{"compound": "Ta4VMn5", "space_group": "P4/mmm", "system": "+2% biaxial strain in the (001) plane, other dimensions held", "method": "DFT-LDA", "DOS near E_F (about ±0.2 eV) [states/eV per atom]": 0.357}
{"compound": "tetragonal Lu₄Pd₅In", "space_group": "P4/mmm", "system": "on the lattice of Sc4Pd5In", "method": "GGA-PBEsol", "DOS near E_F (about ±0.2 eV) [states/eV per atom]": 0.537, "Voigt–Reuss–Hill shear modulus [GPa]": 57.26, "modulus of elasticity (Hill average) [GPa]": 154.7, "C11 [GPa]": 227.2, "C12 [GPa]": 142.1, "C13 [GPa]": 144.0}
{"compound": "TiRhPtCu", "space_group": "Pmmm", "method": "HSE", "DOS near E_F (about ±0.2 eV) [states/eV per atom]": 0.146, "Voigt–Reuss–Hill shear modulus [GPa]": 104.6, "modulus of elasticity (Hill average) [GPa]": 271.6, "Poisson's ratio ν_H in the Hill approximation": 0.298, "polycrystalline longitudinal sound velocity [km s⁻¹]": 5.423, "polycrystalline shear wave velocity [km s⁻¹]": 2.908}
{"compound": "rhombohedral Ta₅Cr₂", "space_group": "R-3m", "system": "+0.75% biaxial strain in the (0001) plane", "method": "WC", "DOS near E_F (about ±0.2 eV) [states/eV per atom]": 1.057}
{"compound": "trigonal TiMoSe₂Te₂", "space_group": "P3m1", "system": "+2.4% biaxial strain in the (0001) plane, other dimensions held", "method": "r2SCAN+rVV10", "remark": "doubtful: the average over energy may be far from the value at the Fermi level itself, and can even change the other way", "DOS near E_F (about ±0.2 eV) [states/eV per atom]": 0.296}
{"compound": "hexagonal NbC₂", "space_group": "P6/mmm", "system": "on the lattice of NbB2", "method": "r²SCAN", "DOS near E_F (about ±0.2 eV) [states/eV per atom]": 0.494, "mean Fermi speed [10⁵ m/s]": 7.837}
{"compound": "orthorhombic TaNiB", "space_group": "Cmcm", "method": "HSE", "DOS near E_F (about ±0.2 eV) [states/eV per atom]": 0.235}
{"compound": "RhCu4Al5", "space_group": "C2/m", "system": "+4.5% biaxial strain in the (010) plane", "method": "r²SCAN", "DOS near E_F (about ±0.2 eV) [states/eV per atom]": 0.278, "total energy per atom referenced to zero strain [meV per atom]": 41.88, "average in-plane normal stress (+ tensile, − compressive) [GPa]": 9.300}